Cs4Au7Sn2 in R-3m by r²SCAN => coherence length without defects in r2SCAN 1434 nm, London penetration depth without defects in r2SCAN 102 nm, product of λ and the phonons' mean square energy in r2SCAN 32 meV², logarithmic mean energy of the phonons that couple in r2SCAN 6.6 meV
La2TlH2 in I4/mmm by r²SCAN => coherence length without defects in r2SCAN 1400 nm, London penetration depth without defects in r2SCAN 73 nm, product of λ and the phonons' mean square energy in r2SCAN 512 meV², logarithmic mean energy of the phonons that couple in r2SCAN 8.8 meV